Compound; Symmetry; System; Functional; Remark; Mean electron mass [m_e]; experiment
LaYO2I2; Imma; -; LDA; doubtful; 0.67; -
Ti2N2O; Cmc21; -; GGA-PBEsol; -; 0.91; -
InGa2PAs2; Cm; -; GGA-PBEsol; -; 0.03; -
α-molybdenum ditelluride; -; -; LDA (VWN); -; 0.48; -
In3GaSe4; Pm; sheet, 2 layers; revPBE+D3(BJ); -; 0.16; -
Ga2AlBAs4; Pm; -; GGA-PBE; -; 0.20; -
ordered In0.5Ga0.5S0.5Se0.5; R3m; -; PBE+D3(BJ); -; 0.12; -
K4AgAuSb2; C2/m; -; mBJ; -; 0.45; -
2H-WSSe; P63mc; -; PBE+D3(BJ); -; 0.47; -
2H beta-gallium selenide; -; freestanding sheet, 1L; LDA; -; 0.15; -
La2YLuO6; P3m1; -; GGA-PBE; -; 1.09; -
rhombohedral molybdenum disulfide; -; freestanding sheet, 3-layer slab; r²SCAN; doubtful; 0.75; -
high quartz (silica); -; -; TASK; -; 0.54; SiO2 (amorphous): electron mass 0.5 m_e (film, tunnelling effective mass, thermally grown thin oxide, Fowler-Nordheim tunnelling)
ordered Mg0.5Hg0.5In2S4; F-43m; -; GGA-PBEsol; -; 0.10; -
ordered Na2Si0.5Ge0.5S3; Cm; -; r²SCAN; -; 1.40; -
Sn3Se5S; R3; -; LDA; -; 0.26; -
Li8SeS3O16; P1; -; r2SCAN+rVV10; -; 1.46; -
ordered Li3SbSe0.5S2.5; P1; -; GGA-PBEsol; doubtful; 0.80; -
1T-hafnium disulfide; -; freestanding sheet, 3-layer slab; PBE+D3(BJ); -; 0.44; -
ZrSSe; P3m1; freestanding sheet, 5-layer slab; PBE+D3(BJ); -; 0.44; -
mercurous sulfate (Hg2SO4); P2/c; -; r2SCAN+D3(BJ); -; 0.38; -
InAl2PAs2; Cm; -; PBE+D4; doubtful; 0.35; -
LaYTaNbO8; C2; -; GGA-PBE; doubtful; 2.75; -
ZrSnS4; P2/m; freestanding sheet, 1L; PBE+D3(BJ); -; 0.36; -
SnBiSbTe4; R3m; -; WC; doubtful: the gap is so narrow that the bands may be inverted; 0.11; -
Sc2TiSiO7; Cm; -; GGA-PBE; doubtful; 3.29; -
ordered Mg0.5Cd0.5SiAs2; I-4; -; GGA-PBEsol; -; 0.12; -
Th4O4Se3S; I4mm; -; r²SCAN; -; 0.50; -
Ti2CO2; I-4m2; freestanding sheet, 3-layer slab; optB88-vdW; -; 0.47; -
ordered SiSe1.5S0.5; C2; -; GGA-PBEsol; -; 0.47; -
CsSrBrCl2; P4mm; -; rev-vdW-DF2; -; 0.39; -
MgZnGe4O10; Amm2; -; PBE+D3(BJ); -; 0.26; -